Calculated properties

Calculations on MgAsP (I212121) (periodic 1/1 multilayer) with r²SCAN yield a Debye temperature derived from elastic moduli of 315.5 K.

With GGA-PBEsol, we obtain for Sc2InAlN4 (Pm) a Debye temperature derived from elastic moduli of 479.9 K.

With r²SCAN, we obtain for Pd2AlGa (P4/mmm) (3 + 3 superlattice) a Debye temperature derived from elastic moduli of 297.8 K.

Calculations on K2Al2SeS3 (Cm) with PET-OMAD-S+D3(BJ) (machine-learned potential) yield a Debye temperature derived from elastic moduli of 424.0 K.

With PET-MAD-S 1.6 (machine-learned potential), we obtain for SnY2Ge (Amm2) (periodic 1/1 multilayer) a Debye temperature derived from elastic moduli of 305.4 K.

Calculations on PtPdV (Pmmn) (periodic 2/2 multilayer) with GGA-PBEsol yield a Debye temperature derived from elastic moduli of 390.9 K.

With MACE-MPA-0 (machine-learned potential), we obtain for Fe2CoNi2Ir7 (Cmmm) (1 + 1 superlattice) a Debye temperature derived from elastic moduli of 411.5 K.

With MACE-MPA-0 (machine-learned potential), we obtain for ScCoB2 (Amm2) a Debye temperature derived from elastic moduli of 564.1 K.

With PET-OMAD-S (machine-learned potential), we obtain for Ga4P2SbAs (Pm) (periodic 2/2 multilayer) a Debye temperature derived from elastic moduli of 321.4 K.

Calculations on Au2TaMg (P4/mmm) with GGA-PBEsol yield a Debye temperature derived from elastic moduli of 246.5 K.

Calculations on Zr4SiGe (P4/mbm) (periodic 2/2 multilayer) with GGA-PBEsol yield a Debye temperature derived from elastic moduli of 449.8 K.

Calculations on NiCoIr2Cr2 (Pm) (periodic 1/1 multilayer) with MACE-MPA-0 (machine-learned potential) yield a Debye temperature derived from elastic moduli of 435.4 K.

Calculations on Al2BiGaO6 (R3) (periodic 1/1 multilayer) with MACE-MPA-0 (machine-learned potential) yield a Debye temperature derived from elastic moduli of 520.1 K.

With GGA-PBEsol, we obtain for NiCoMo2 (Pmm2) a Debye temperature derived from elastic moduli of 450.2 K.

Calculations on GaInCu2Ag2Sc2 (P-4m2) (periodic 1/1 multilayer) with GGA-PBEsol yield a Debye temperature derived from elastic moduli of 275.1 K.

Calculations on AuAgK2Rb2P2 (C2) (periodic 1/1 multilayer) with PET-OMat-S (machine-learned potential) yield a Debye temperature derived from elastic moduli of 150.6 K.